r2SCAN+rVV10 run on ZrCl4/NiO(100), clean surface, non-dissociative adsorption, θ = 0.73 nm⁻² (remark: no Hubbard U) finished: shortest bond from adsorbate Cl to surface Ni = 2.47 Å, shortest bond from adsorbate Zr to surface O = 1.93 Å, largest change in Zr-Cl bond length on adsorption = 0.131 Å
RPBE run on Cl2 adsorbed on the clean Ni(111) surface, coverage 1.20 per nm², reacted: split into 2 × Cl (on Ni), 1 Cl-Cl bond opened finished: shortest bond from adsorbate Cl to surface Ni = 2.30 Å